DFT results

* HoTmAg$_{2}$Te$_{4}$ [Cmm2, #35]: r2SCAN+rVV10 energy spacing of the two uppermost valence bands 0.16 eV
* LiInO$_{2}$ [I4$_{1}$/amd, #141]: r²SCAN energy spacing of the two uppermost valence bands 0.00 eV
* CsV$_{3}$O$_{6}$(SeO$_{3}$)$_{2}$ [P6$_{3}$, #173]: r²SCAN energy spacing of the two uppermost valence bands 0.00 eV
* AgAuF$_{3}$ [P2$_{1}$/c, #14]: r²SCAN energy spacing of the two uppermost valence bands 0.00 eV
* K$_{3}$Tl(SO$_{4}$)$_{2}$ [P-3m1, #164]: r²SCAN energy spacing of the two uppermost valence bands 0.22 eV
* Sr2GeS8O28 [P21/c]: r²SCAN energy spacing of the two uppermost valence bands 0.00 eV
* Ba$_{4}$SeCl$_{6}$ [Imm2, #44]: r2SCAN+rVV10 energy spacing of the two uppermost valence bands 0.39 eV
* PaTbSr2P4 [P2/m, #10]: r2SCAN+rVV10 energy spacing of the two uppermost valence bands 0.08 eV
* CsYAs$_{2}$S$_{7}$ [C2, #5]: r2SCAN+rVV10 energy spacing of the two uppermost valence bands 0.08 eV
* LiUO2(PO4) [P-1]: r²SCAN energy spacing of the two uppermost valence bands 0.08 eV
* KIn(TeO3)2 [Pnma]: r²SCAN energy spacing of the two uppermost valence bands 0.06 eV
* C$_{20}$H$_{8}$Cl$_{2}$N$_{4}$O$_{4}$ [P2$_{1}$/c, #14]: r2SCAN+rVV10 energy spacing of the two uppermost valence bands 0.00 eV
* Cs$_{2}$NaRhH$_{6}$ [P-3m1, #164]: r²SCAN energy spacing of the two uppermost valence bands 0.00 eV
* C$_{8}$H$_{12}$CdN$_{6}$S$_{4}$ [P2$_{1}$/c, #14]: r2SCAN+rVV10 energy spacing of the two uppermost valence bands 0.00 eV
* Ba$_{2}$ZnTeSe$_{5}$ [Cmc2$_{1}$, #36]: r2SCAN+rVV10 energy spacing of the two uppermost valence bands 0.14 eV
* TlC$_{3}$H$_{2}$Se [P-1, #2]: r²SCAN energy spacing of the two uppermost valence bands 0.03 eV
* KPrPdO$_{3}$ [C2/m, #12]: r²SCAN energy spacing of the two uppermost valence bands 0.02 eV
* MgCaBaSb2 [Cmc21, #36]: r2SCAN+rVV10 energy spacing of the two uppermost valence bands 0.30 eV
* Cs$_{4}$SnS$_{4}$ [P4$_{2}$/nmc, #137]: r2SCAN+rVV10 energy spacing of the two uppermost valence bands 0.00 eV
* Sr$_{3}$Br$_{5}$Cl [P2/m, #10]: r2SCAN+rVV10 energy spacing of the two uppermost valence bands 0.10 eV
* SrYAgTe$_{3}$ [P2$_{1}$/m, #11]: r2SCAN+rVV10 energy spacing of the two uppermost valence bands 0.07 eV
* stannite Cu$_{2}$CdSiTe$_{4}$ [I-42m, #121]: r2SCAN+rVV10 energy spacing of the two uppermost valence bands 0.00 eV
* Sr$_{2}$CaSe$_{3}$ [P-3m1, #164]: r2SCAN+rVV10 energy spacing of the two uppermost valence bands 0.00 eV
* Be$_{2}$As$_{2}$O$_{7}$ [C2/c, #15]: r²SCAN energy spacing of the two uppermost valence bands 0.00 eV